Task: estimate the r²SCAN result for beryllium aluminate (Fd-3m, cubic) (temperature: 300, grain: 20).
Answer: lattice thermal conductivity in its best direction at 300 K by the Boltzmann equation in r2SCAN 34.96 W/(m K), mean lattice thermal conductivity with one isotope of each element at 300 K by the Boltzmann equation in r2SCAN 35.18 W/(m K), share of the heat-carrying phonons' scattering that is by four-phonon collisions at 300 K by the Boltzmann equation in r2SCAN 4.0 %, free path beyond which half of the heat is carried at 300 K by the Boltzmann equation in r2SCAN 48.6 nm, lattice thermal conductivity along a at 300 K by the Boltzmann equation in r2SCAN 34.96 W/(m K) and lattice thermal conductivity along b at 300 K by the Boltzmann equation in r2SCAN 34.96 W/(m K)
When BeAl2O4 (Pnma) is measured, the thermal conductivity is 23 W/(m K) (single crystal, undoped).

Task: estimate the Boltzmann transport at a constant relaxation time (r2SCAN's bands fitted to HSE06's, with spin-orbit coupling) result for HfMoTeSe3 (P-3m1, trigonal) (temperature: 300, bands: hse06).
Answer: Seebeck coefficient without doping at 300 K -67 μV/K

Task: estimate the HSE06 result for CuNOF4 (I4cm).
Answer: calculated band gap 4.11 eV

Task: estimate the r²SCAN result for PrNiSi (I41md) (remark: 4f moments left out).
Answer: net magnetic moment 0.00 μB/atom

Q: What does r²SCAN give for Ca2Pr4Zn3 (I4/mmm)?
A: The density is 5.07 g/cm³, the energy above competing phases is 4 meV/atom and the states at Fermi level is 0.63 per eV per atom.

Q: What does derived from Berry phases for the Born charges (r2SCAN+U) give for AlW3O8 (P-1, triclinic)?
A: The largest principal Born charge of W is 7.77 e.

Q: What does DD-r2SCANH with spin-orbit coupling give for K3SbSeS3 (R3c, rhombohedral)?
A: The calculated band gap is 4.06 eV.

Q: What does AMSET without the carriers' screening of phonons (r2SCAN's bands fitted to HSE06's, with spin-orbit coupling) give for BaGe2As2 (P42mc, tetragonal) (temperature: 300, bands: hse06, carriers: holes, doping: 19)?
A: The Seebeck coefficient with 10¹⁹ holes per cm³ at 300 K by AMSET is 152 μV/K, the peak power factor with holes at 300 K by AMSET is 4.0 μW/(cm K²), the peak power factor with holes at 300 K by AMSET along the best axis is 4.0 μW/(cm K²), the ratio of the best axis's peak power factor with holes at 300 K by AMSET to the worst axis's at that doping is 1.0 and the peak figure of merit with holes at 300 K for an assumed lattice is 0.11.